Simulation summary

| Formula | System | Theory | Remark | Result |
|---|---|---|---|---|
| bare (110)-oriented molybdenum surface | O atom (bonded to Ru) of intact adsorbed RuO4, adsorbed at a surface density of 0.89 × 10¹⁴ per cm² | r2SCAN+rVV10 | partly dissociated, with a bond stretched by over 18%; at best metastable, as a reacted form is lower | bond length O-Ru 1.65 Å; height above the adsorbate-free surface's top heavy atom 4.3 Å |
| O dangling bond (backed by three Hf) near the interface of amorphous HfO$_{2}$ on monolayer MoS$_{2}$ | 1.8 Å into the amorphous HfO2 from interface 1, total charge 0, reaction: O-H + H′2 → O-H′ + HH′ | RPBE | one path at one site in one model; not checked against measurements | forward barrier 1.01 eV; reverse barrier 0.93 eV; reaction energy (final less initial state) 0.09 eV |
| Si(100)-(2×1), with one H on each dimer atom | ordered monolayer of the alkene C12H7F17 (Si-H* + R-CH=CH2 → Si-CH2CH2R*, R = 1H,1H,2H,2H-perfluorodecyl), 2.26 molecules per nm², 2 per cell | rev-vdW-DF2 | this kind of calculation missed its lab check | monolayer thickness (from the uncoated surface's top atom to the molecules', not counting H) 10.7 Å |
| transfer of one Cl atom from SiCl$_{2}$N(C(CH$_{3}$)(NCH(CH$_{3}$)$_{2}$))(CH(CH$_{3}$)$_{2}$)* to the Si-terminated NiSi$_{2}$(111) surface, leaving SiClN(C(CH$_{3}$)(NCH(CH$_{3}$)$_{2}$))(CH(CH$_{3}$)$_{2}$)* | - | rev-vdW-DF2 | this method missed its lab check | activation barrier from the adsorbed reactant 0.26 eV |